Crystal  Case  Method  Remark  Result
tetragonal polymorph of ZrO2 (P42/nmc) with 6.25% of its cation sites taken by Al and 3.12% by W  fully relaxed, single Zr29Al2WO64 SQS  HSE06 on r2SCAN+rVV10 geometries  not checked against measurements; the tetragonal cell is distorted, and is tetragonal only on average  computed VBM–CBM gap (counting any defect levels) 4.44 eV
polar orthorhombic (Pca21) Hf0.5Zr0.5O2 with Sc on 9.38% of the cation sites and V on 9.38% of the cation sites  stress-free, one quasi-random Hf13Zr13Sc3V3O64 cell  HSE06 on r2SCAN+rVV10 geometries  not checked against measurements  computed VBM–CBM gap (counting any defect levels) 3.05 eV
w-Al0.75Sc0.25N with 6.25% Hf and 2.08% compensating vacancies on the cation sublattice  (0001) film, +1% biaxial strain, Al32Sc12Hf3N48 SQS cell, homogeneous polarization switching via the h-BN-like structure  HSE06 on r2SCAN+rVV10 geometries  -  computed VBM–CBM gap (at the transition state) 2.75 eV
bilayer GaSe-type Ga2SeTe, AbbA BccB stacking, top layer flipped relative to the bottom one so that Se faces Se, top layer Se-Ga-Ga-Te from the bottom  atomic planes listed from the bottom, A/B/C for anions and a/b/c for cations  r2SCAN+rVV10  not checked against measurements  computed VBM–CBM gap 1.46 eV
antipolar orthorhombic (Pbca) HfO2 with Y on 6.25% of the cation sites and compensating vacancies on 1.56% of the O sites  clamped to the polar phase's (111) plane at -3% biaxial strain, in its own lowest orientation, one quasi-random Hf30Y2O63 cell  r2SCAN+rVV10  not checked against measurements  computed VBM–CBM gap (counting any defect levels) 4.38 eV
wurtzite GaN with As on 2.08% of the anion sites  stress-free, Ga48N47As cell, lowest unconstrained path found for polarization reversal in 48 formula units  HSE06 on r2SCAN+rVV10 geometries  -  computed VBM–CBM gap (at the transition state) 2.75 eV
Hf-site-substituted SrHfO3 in the perovskite structure (1 Ce per 8 f.u.)  P-1 phase, no external stress  PBEsol  not checked against measurements  computed VBM–CBM gap 2.60 eV
Sr-Ti co-doped h-BN-like AlN (8.33% Sr, 8.33% Ti of cation sites), constrained to be planar  fully relaxed, single Al40Sr4Ti4N48 SQS  LDA  the same calculation in HSE06 missed its lab check  computed VBM–CBM gap (counting any defect levels) 1.18 eV